According to r²SCAN, tetragonal Ba8HfSn7O24 (I4/mmm) has a calculated energy band gap of 2.29 eV.
At the self-consistent phonons (a learned potential corrected by r2SCAN, on DFT's structure as the potential relaxed it when warm) level, tetragonal Y2WSiO8 (I-4) (temperature: 300) shows a static frequency of the softest supercell mode at 300 K from SCPH with an r2SCAN-corrected MLIP of -19 cm^-1, a lowest cell-doubling ω_static (SCPH, 300 K, r2SCAN-corrected MLP) of -19 cm^-1, a static ω(Γ) of the lowest optical branch at T = 300 K (SCPH, ML potential corrected to r2SCAN) of 80 cm^-1, a lowest optical phonon frequency at q = 0 in the static limit, if the mode is polar, at 300 K from SCPH with a machine-learned potential corrected to r2SCAN of 80 cm^-1, a SCPH anharmonicity parameter σ at T = 300 K with an interatomic potential corrected to the r2SCAN level of 0.24 and a volume at 300 K from SCPH with an r2SCAN-corrected machine-learned potential of 11.73 Å³/atom.
At the r²SCAN level, Ba2Ti2SiO8 (Pc) shows a cell volume per atom of 15.7 Å³/atom.
At the r2SCAN+rVV10 level, cubic Ta3Sb (Pm-3n) shows a net magnetization of 0.00 μB per atom.
At the r²SCAN level, Hf4C3N (Pm-3m) shows a crystal density of 12.93 g/cm³, an energy of cohesion of 7.98 eV atom⁻¹ and a DOS at EF of 0.16 per eV per atom.
According to r2SCAN+rVV10, rhombohedral SbAsI6 (R3) has a cell volume per atom of 39.2 Å³/atom.
At the r2SCAN+rVV10 level, IrSbTe (Pmn21) shows a crystal density of 10.64 g/cm³ and an energy of cohesion of 4.78 eV atom⁻¹. As measured, IrSbTe (pyrite type, P213) has a density of 11.2 g/cm³ (298 K, ordered, X-ray density).
At the r²SCAN level, orthorhombic NaCaSbO4 (Pmc21) (remark: without LO-TO splitting) shows a maximum zone-center phonon frequency (no LO-TO splitting) of 719 cm^-1.
According to r²SCAN, orthorhombic La5LuGe2 (Amm2) has a crystal density of 6.49 g/cm³, a decomposition energy (negative if stable) of 44 meV atom⁻¹, an energy of cohesion of 4.50 eV atom⁻¹ and a DOS at EF of 0.60 per eV per atom.
At the r²SCAN level, monoclinic TlFeSe2 (C2/m) shows an electron density-of-states effective mass of 6.57 m0, a smallest principal value of the conduction-band effective mass tensor of 3.25 m0, a largest principal value of the conduction-band effective mass tensor of 7.04 m0, an interband spacing to the next-higher band at the electron band edge of 0.07 eV, a DOS effective mass md* for holes of 2.43 m0 and a lowest hole effective mass in any crystal direction of 0.93 m0.
At the r²SCAN level, Ni3In2Ga (P-6m2) shows a net magnetization of 0.00 μB per atom.
According to GGA-PBEsol, GeP (Fm-3m) has a crystal density of 5.13 g/cm³ and a DOS at EF of 0.27 per eV per atom. Experimentally, GeP (tetragonal high-pressure phase (distorted NaCl), quenched, I4mm) has a density of 4.9 g/cm³ (X-ray density).
At the r²SCAN level, orthorhombic RbSeO2F (Ama2) (no spin) shows a cell volume per atom of 20.4 Å³/atom.
According to r²SCAN, orthorhombic Sr3SiO (Imma) has an electron band mass of 0.22 m0.
According to r2SCAN+rVV10, rhombohedral RbCd4Bi2As (R-3m) has an E_f of -0.17 eV atom⁻¹.
According to r²SCAN, cubic Nb6AuAl (Pm-3) (remark: the magnetic order is undecided) has a net magnetization of 0.24 μB per atom.